First-principles data

r²SCAN ΔSCF on r²SCAN+rVV10 geometries predicts that a surface Ir atom (bonded to 9 Ir, and to C of the adsorbate; 0.1 Å above the adsorbate-free surface's top heavy atom) beside intact adsorbed RuCp2 on uncovered (111) face of iridium (at a coverage of 0.98/nm²) (remark: its lab check passed, but had no case like this; partly dissociated, with a bond stretched by over 18%; at best metastable, as a reacted form is lower) has a BE(Ir 4f7/2) relative to the Fermi edge with single-line experimental calibration of 60.50 eV, an iridium 4f7/2 core-electron binding energy shift (ΔCEBE) from the same level in the substrate of -0.31 eV, an initial-state contribution to the Ir 4f7/2 core-level shift relative to the substrate peak of -0.43 eV and an Ir 4f7/2 XPS shift due to final-state effects, measured from the substrate's own peak of 0.12 eV.